First-principles data

La2Pd2PSbO2 (P4mm), keeping the La2Pd2PAsO2 lattice | hybrid DFT (HSE06) | electronic density of states near the Fermi level (within about 0.2 eV): 0.302 states/eV per atom
SnSTe (P-3m1) | r²SCAN+rVV10 | electronic density of states near the Fermi level (within about 0.2 eV): 0.266 states/eV per atom
Pd2In3 (P-3m1), -1% uniaxial strain along [11-20] | HISS | electronic density of states near the Fermi level (within about 0.2 eV): 0.220 states/eV per atom | strain-induced change in total energy: 0.669 meV per atom | applied uniaxial stress (σ > 0 for tension): -1.137 GPa
Hf2AlC (R3m), keeping the Hf2GaC lattice | DFT (r2SCAN) | electronic density of states near the Fermi level (within about 0.2 eV): 0.252 states/eV per atom | ⟨vF⟩: 6.060 10⁵ m/s